LiSr2AlSi2 [P-4m2, No. 115] was studied in GGA-PBE, where its average volume per atom equals 23.7 Å3/atom.